Calculated properties

When Mg2OsRuO8 in P2 is calculated with vdW-DF2, the density of states within about 0.4 eV of the Fermi level is 0.476 states/eV per atom, the spin polarisation near the Fermi level is -0.36 % and the largest spin moment on one atom is 1.311 μB.
When ordered Zr<sub>0.2</sub>Ti<sub>0.8</sub> in #12 is calculated with r2SCAN+SOC, the density of states within about 0.4 eV of the Fermi level is 1.454 states/eV per atom.
We ran r2SCAN+rVV10 on La3Rh2CuIn3 in P31m and found that its density of states within about 0.4 eV of the Fermi level is 0.632 states/eV per atom.
We ran HSE12s on neutral V<sub>Au</sub> in Mg<sub>4</sub>Pt<sub>2</sub>PdAu in #166 (32-atom simulation cell) and found that its density of states within about 0.4 eV of the Fermi level is 0.278 states/eV per atom.
When Cd<sub>In</sub> in Zr<sub>3</sub>Pd<sub>2</sub>In in #123 (1/4 substitution) is calculated with r2SCAN+SOC, the density of states within about 0.4 eV of the Fermi level is 0.889 states/eV per atom.
When ordered Zr<sub>0.5</sub>Ti<sub>0.5</sub>Ni<sub>2</sub> in #65 is calculated with r²SCAN, the density of states within about 0.4 eV of the Fermi level is 0.851 states/eV per atom and the energy of mixing from TiNi2 and ZrNi2 in the I4/mmm structure is 22.59 meV/atom.
We ran r²SCAN on Cu5SbAs2Se8 in P1 (close pair) and found that its density of states within about 0.4 eV of the Fermi level is 0.413 states/eV per atom and its interaction energy of the pair (negative for attraction) is -0.950 eV.
We ran LDA on Lu<sub>U</sub> in UAu<sub>2</sub>Al<sub>2</sub> in #67 (1/6 substitution) (remark: not the ground state) and found that its density of states within about 0.4 eV of the Fermi level is 1.589 states/eV per atom, its spin polarisation near the Fermi level is 65.99 %, its net spin moment of the cell is 11.38 μB and its largest spin moment on one atom is 2.142 μB.
When SrCa3Zn8 in P3m1 is calculated with SG4, the density of states within about 0.4 eV of the Fermi level is 0.473 states/eV per atom.
When Hf5Si3 in P63/mcm is calculated with GGA-PBEsol, the density of states within about 0.4 eV of the Fermi level is 0.482 states/eV per atom.
We ran GGA-PBEsol on Ti2Ru3IrAl2 in P4/mmm and found that its density of states within about 0.4 eV of the Fermi level is 0.350 states/eV per atom.
We ran HSE on Ba<sub>5</sub>SnGe<sub>2</sub> in #69 and found that its density of states within about 0.4 eV of the Fermi level is 0.279 states/eV per atom.
When a neutral Zn-on-Al antisite in BaPdZnAl in R3m (32-atom cell) is calculated with GGA-PBEsol, the density of states within about 0.4 eV of the Fermi level is 0.702 states/eV per atom.
We ran LDA on Sc substituting for Ta in TiTaV2Ge2 in P4mm (1 in 4) and found that its density of states within about 0.4 eV of the Fermi level is 0.546 states/eV per atom.
When In<sub>3</sub>GaP<sub>2</sub>Sb<sub>2</sub> in #160 is calculated with r2SCAN+D3(BJ), the density of states within about 0.4 eV of the Fermi level is 0.031 states/eV per atom.
We ran r2SCAN+rVV10 on Co<sub>2</sub>Pd<sub>4</sub>Ni<sub>5</sub> in #12 and found that its density of states within about 0.4 eV of the Fermi level is 0.953 states/eV per atom, its spin polarisation near the Fermi level is -70.60 % and its largest spin moment on one atom is 2.151 μB.
We ran HSE on La<sub>4</sub>IrSe<sub>2</sub>S in #10 and found that its density of states within about 0.4 eV of the Fermi level is 0.495 states/eV per atom.
We ran WC on neutral V<sub>Ti</sub> (site 1 of 3) in Ti<sub>3</sub>Ta<sub>2</sub>NbRu<sub>6</sub> in #99 (24-atom simulation cell) and found that its density of states within about 0.4 eV of the Fermi level is 0.632 states/eV per atom.
When Sr<sub>Y</sub> in YPt<sub>3</sub>Ga<sub>3</sub> in #148 (1/4 substitution) is calculated with r²SCAN, the density of states within about 0.4 eV of the Fermi level is 0.232 states/eV per atom.
When Hf<sub>Sc</sub> in ScMnAsO in #129 (1/8 substitution) is calculated with AM05, the density of states within about 0.4 eV of the Fermi level is 0.373 states/eV per atom, the spin polarisation near the Fermi level is -14.52 % and the largest spin moment on one atom is 1.638 μB.
When Se<sub>Bi</sub> in Sc<sub>2</sub>SbBi in #57 (1/8 substitution) is calculated with HSE12s, the density of states within about 0.4 eV of the Fermi level is 0.228 states/eV per atom.
When Au<sub>Cu</sub> (5-fold site) in Sr<sub>2</sub>MnCu<sub>3</sub>As<sub>4</sub> in #115 (16.7% Au substitution) is calculated with AM05 (remark: not the ground state), the density of states within about 0.4 eV of the Fermi level is 0.357 states/eV per atom, the spin polarisation near the Fermi level is -19.70 %, the net spin moment of the cell is 9.094 μB and the largest spin moment on one atom is 3.799 μB.
We ran r²SCAN on Ni<sub>Rh</sub> (site 1 of 2) in V<sub>5</sub>Rh<sub>4</sub>Pd in #123 (25% Ni substitution) and found that its density of states within about 0.4 eV of the Fermi level is 1.040 states/eV per atom.
When hcp ruthenium metal (biaxially strained by +1.6% in the (0001) plane) is calculated with optB88-vdW, the density of states within about 0.4 eV of the Fermi level is 0.824 states/eV per atom.